First-principles data

monoclinic LiVO<sub>3</sub> by r2SCAN -> mass density 3.03 g/cm³, energy above the convex hull of competing phases -4 meV per atom, E<sub>coh</sub> 5.48 eV/atom; vs experimental value: density = 3.0005 g/cm³ (monoclinic)
Ag2CdSiS4 (Pmn21) by r2SCAN -> mass density 4.52 g/cm³, energy above the convex hull of competing phases -13 meV per atom, E<sub>coh</sub> 3.49 eV/atom
La<sub>2</sub>Cu<sub>3</sub>Zn<sub>2</sub> intermetallic (Cmcm, #63) by r2SCAN -> mass density 7.18 g/cm³, energy above the convex hull of competing phases 33 meV per atom, E<sub>coh</sub> 3.45 eV/atom, electronic DOS g(E<sub>F</sub>) 0.64 per eV per atom
SmCuCd intermetallic (P-62m, #189) by r2SCAN -> mass density 8.41 g/cm³, energy above the convex hull of competing phases 1 meV per atom, electronic DOS g(E<sub>F</sub>) 0.73 per eV per atom
SrSbF5 (Pbcm) by r2SCAN -> mass density 4.66 g/cm³, energy above the convex hull of competing phases -33 meV per atom, E<sub>coh</sub> 4.49 eV/atom
scandium selenide (Sc<sub>2</sub>Se<sub>3</sub>) (Fddd, #70) by r2SCAN -> mass density 4.48 g/cm³, energy above the convex hull of competing phases -100 meV per atom, E<sub>coh</sub> 5.10 eV/atom; vs experimental value: density = 4.55 g/cm³ (Sc2S3 type, orthorhombic, 298 K), cohesive energy = 4.91 eV per atom (heats of formation)
NdCu3Ga4O12 (Im-3, no. 204) by r²SCAN+U -> mass density 6.80 g/cm³, energy above the convex hull of competing phases 32 meV per atom
Pr<sub>2</sub>Pd<sub>2</sub>Ag intermetallic (P4/mbm, #127) by r2SCAN -> mass density 8.47 g/cm³, energy above the convex hull of competing phases 21 meV per atom, electronic DOS g(E<sub>F</sub>) 0.68 per eV per atom
La7Cu16ZnO32 (P1) by HSE06 -> mass density 6.45 g/cm³, energy above the convex hull of competing phases 50 meV per atom
LiCdBO<sub>3</sub> (P-1, #2) by r²SCAN+rVV10 -> mass density 4.57 g/cm³, energy above the convex hull of competing phases 2 meV per atom, E<sub>coh</sub> 5.14 eV/atom; vs experimental value: density = 4.5 g/cm³ (α, triclinic)
Tl2Cu2SnTe4 (Ibam) by r2SCAN -> mass density 6.97 g/cm³, energy above the convex hull of competing phases 48 meV per atom, E<sub>coh</sub> 2.90 eV/atom, electronic DOS g(E<sub>F</sub>) 0.21 per eV per atom
SrCd4Ge2 (Cmmm) by r2SCAN -> mass density 7.02 g/cm³, energy above the convex hull of competing phases 20 meV per atom, E<sub>coh</sub> 2.23 eV/atom, electronic DOS g(E<sub>F</sub>) 0.23 per eV per atom
vanadium rhodium silicide (V<sub>2</sub>Rh<sub>5</sub>Si) (Pbam, #55) by r2SCAN -> mass density 10.03 g/cm³, energy above the convex hull of competing phases -16 meV per atom, E<sub>coh</sub> 5.75 eV/atom, electronic DOS g(E<sub>F</sub>) 0.76 per eV per atom
baddeleyite-type NbON by r2SCAN -> mass density 6.34 g/cm³, energy above the convex hull of competing phases -68 meV per atom, E<sub>coh</sub> 6.66 eV/atom
silver tin selenide (Ag<sub>2</sub>SnSe<sub>3</sub>) (Cc, #9) by r²SCAN+rVV10 -> mass density 6.12 g/cm³, energy above the convex hull of competing phases 18 meV per atom, E<sub>coh</sub> 3.25 eV/atom; vs experimental value: Ag2SnSe3 (cubic): density = 7.05 g/cm³ (synthesized at 6.5 GPa and 1000 C, X-ray density)
thallium platinum sulfide (Tl<sub>2</sub>Pt<sub>5</sub>S<sub>6</sub>) (P2<sub>1</sub>/c, #14) by r2SCAN -> mass density 9.58 g/cm³, energy above the convex hull of competing phases -25 meV per atom, E<sub>coh</sub> 4.41 eV/atom
La8Si8CO28 (P1), no spin by r2SCAN -> mass density 5.03 g/cm³, E<sub>coh</sub> 6.75 eV/atom
TeSe<sub>4</sub> (Cc, #9) by r²SCAN+D4 -> mass density 4.48 g/cm³, energy above the convex hull of competing phases 110 meV per atom
scandium bismuth selenide (Sc<sub>5</sub>Bi<sub>4</sub>Se) (I4/mmm, #139) by r²SCAN+rVV10 -> mass density 7.42 g/cm³, energy above the convex hull of competing phases 35 meV per atom, E<sub>coh</sub> 4.42 eV/atom, electronic DOS g(E<sub>F</sub>) 0.28 per eV per atom
rutile FeF<sub>2</sub> (P4<sub>2</sub>/mnm, #136) by r2SCAN -> mass density 4.33 g/cm³, E<sub>coh</sub> 4.51 eV/atom; vs experimental value: density = 4.28 g/cm³ (rutile), cohesive energy = 4.29 eV per atom (heats of formation)
Ca2PtCu (P21/m) by r2SCAN -> mass density 6.09 g/cm³, energy above the convex hull of competing phases 9 meV per atom, E<sub>coh</sub> 4.06 eV/atom, electronic DOS g(E<sub>F</sub>) 0.33 per eV per atom
Y36W5MoO72 (P-1) by r2SCAN -> mass density 5.79 g/cm³, energy above the convex hull of competing phases 0 meV per atom, E<sub>coh</sub> 7.11 eV/atom
linnaeite (Co<sub>3</sub>S<sub>4</sub>) by r2SCAN -> mass density 4.81 g/cm³, energy above the convex hull of competing phases -43 meV per atom, E<sub>coh</sub> 4.25 eV/atom; vs experimental value: density = 4.8772 g/cm³ (linnaeite, spinel type, 298 K, X-ray diffraction)
strontium vanadium oxide (SrV<sub>3</sub>O<sub>8</sub>) (C2/m, #12) by r²SCAN+U -> mass density 3.62 g/cm³, energy above the convex hull of competing phases 10 meV per atom